DFT results

CaCuOS (Cmcm) was studied in WC, where its formation energy equals -1.51 eV per atom. trigonal CNTa₄ (P31m) was studied in SevenNet-0 (machine-learned potential), where its formation energy equals -0.75 eV per atom. tetragonal NiPdSi₂ (P4mm) was studied in PBE, where its formation energy equals -0.42 eV per atom. Within PBEsol, orthorhombic AuPdSn₈ (C222) is found to have a formation energy of -0.21 eV per atom. Within WC, monoclinic O₆Si₂Sn (C2) is found to have a formation energy of -2.28 eV per atom. Within LDA, CaTi2GeO6 (Fm-3m) (remark: doubtful: it includes the strain energy of another functional's geometry) is found to have a formation energy of -2.87 eV per atom. MnFeP2 (Cc) was studied in AM05 (remark: doubtful: it includes the strain energy of another functional's geometry), where its formation energy equals -0.73 eV per atom. monoclinic HfNW (Cm) was studied in LDA, where its formation energy equals -1.09 eV per atom. Within r2SCAN+SOC, orthorhombic HgMg₃STe₃ (Pmm2) (remark: doubtful: it includes the strain energy of another functional's geometry) is found to have a formation energy of -0.90 eV per atom. Within MS2, In3Ga2As2Sb3 (R3m) (remark: doubtful: it includes the strain energy of another functional's geometry) is found to have a formation energy of -0.07 eV per atom. tetragonal GeO₄Zr (P4/mmm) was studied in PBEsol (remark: doubtful: it includes the strain energy of another functional's geometry), where its formation energy equals -2.17 eV per atom. Within PBEsol, PbFeO2 (P4/mmm) (remark: doubtful: it includes the strain energy of another functional's geometry) is found to have a formation energy of -1.00 eV per atom.